Calculated properties

At the r2SCAN+rVV10 level, the (001) inverse trirutile Cr$_2$TeO$_6$ surface (18.3 Å thin film) shows an ionization potential of 7.26 eV.